Task: estimate the DFT-PBEsol result for tetragonal Fe1 Mn1 Ni6 (P4/mmm) (+3.6% biaxial strain in the (110) plane).
Answer: total magnetic moment per atom 1.21 μB per atom